Simulation summary

Compound & Space group & Case & measured & Theory & Remark & Result \\
\hline
hexagonal ThRb2F6 & P-62m & - & - & r2SCAN meta-GGA & signs depend on the cell's orientation & electro-optic tensor element r$_{11}$ 1.12 pm/V \\
BaZnF$_5$ & Immm, no. 71 & - & - & r2SCAN meta-GGA & - & μ_0M_s 0.093 T; degree of spin polarisation at the Fermi energy -100 % \\
magnesium gallate & R3m, no. 160 & - & MgGa2O4 (spinel, Fd-3m): refractive index 1.88 (single crystal, at 600 nm, ellipsometry) & HSE06 hybrid DFT & - & electronic contribution to the dielectric constant 3.42; refractive index 1.85; birefringence 0.036; reflectance in the transparent region below the gap 0.089; electronic polarizability 7.64 Å³ per formula unit \\
CdI2-type platinum dioxide & - & - & - & HSE06 hybrid DFT & - & electronic contribution to the dielectric constant 6.97; refractive index 2.64; birefringence 1.121; reflectance in the transparent region below the gap 0.203; electronic polarizability 5.40 Å³ per formula unit \\
Rb$_3$BP$_2$ & C2/c, no. 15 & - & - & r2SCAN+rVV10 & - & maximum phonon wavenumber 1172 cm-1; zone-center wavenumber ν$_{LO}$ of the highest longitudinal mode 1172 cm-1; centroid of the phonon DOS 201 cm-1; Debye temperature θ$_D$ from the average phonon frequency 385 K; largest frequency gap in the phonon band structure 625 cm-1; ZPE 37.3 meV/atom \\
SrPtIn$_6$ & P4/mmm, no. 123 & - & - & PBEsol + SOC & - & bulk resistivity at room temperature 20.0 μΩ·cm \\
Pt$_2$GeO$_6$ & C2/m, no. 12 & for T = 300 K & - & r2SCAN+rVV10 & - & frequency below which phonons contribute 50% of κ$_L$ 83 cm-1; frequency below which phonons contribute 90% of κ$_L$ 188 cm-1 \\
HfNi$_4$As$_2$ & P4$_2$/mnm, no. 136 & - & - & r2SCAN meta-GGA & - & Fermi-surface rms of the electron group velocity 0.26 ×10⁶ m/s; ω$_{log}$ 15 meV; ħω̄_2 18 meV; EPC constant λ × second moment of the phonon energy ⟨ω²⟩ 150 meV²; phonon energy at which the cumulative electron-phonon coupling λ(ω) reaches half its total 15 meV; energy of the highest-frequency phonon mode 40 meV \\